First-principles data

We ran PBEsol on r2SCAN+rVV10 geometries on an isolated slab with 5 metal-atom layers built from bulk ferroelectric Pca21 HfO$_{2}$ in the (111) orientation (polar axis along c, under +1.5% biaxial strain, clean surfaces) (remark: not checked against measurements) and found that its bulk energy change from the unstrained monoclinic (P21/c) phase to the parent crystal at the slab's strain is 76.9 meV per cation and its vacuum level difference between the polar faces (positive minus negative) is -1.65 eV. We ran one-shot HSE06 on r2SCAN+rVV10 orbitals and geometries on an isolated slab with 8 metal-atom layers built from bulk ferroelectric Pca21 ZrO$_{2}$ in the (101) orientation (unpassivated film, in-plane lattice biaxially strained by -1.5%, c is the polar axis, surface names follow its pre-relaxation polarization) (remark: not checked against measurements) and found that its bulk energy change from the unstrained monoclinic (P21/c) phase to the parent crystal at the slab's strain is 78.3 meV per cation. We ran one-shot HSE06 on r2SCAN+rVV10 orbitals and geometries on an isolated slab with 6 metal-atom layers built from bulk ferroelectric Pca21 Hf$_{0.5}$Zr$_{0.5}$O$_{2}$ in the (001) orientation (polar axis c, Hf and Zr in alternate planes, at +3% biaxial strain, bare, faces named by its polarization as cut) (remark: not checked against measurements) and found that its bulk energy change from the unstrained monoclinic (P21/c) phase to the parent crystal at the slab's strain is 145.8 meV per cation.